α-quartz SiO2(10-10) surface with 7.6 vicinal silanols/nm², band of the Si-O stretch of OH bonded to Si (the lower in wavenumber of 2 such; 5 modes per cell), lateral cell size 1.3 nm² by GGA-PBEsol (remark: not checked against measurements) → I_IR per cell (E ⊥ surface) 8.7 km/mol